Computed values

Calculations on Fe4NbO8 (Cc) with r2SCAN+U (remark: the magnetic order is undecided) yield a max. atomic moment of 3.93 Bohr magnetons, a J_s of 0.08 T and an energy change from FM to the most stable non-FM ordering of -56 meV per magnetic atom.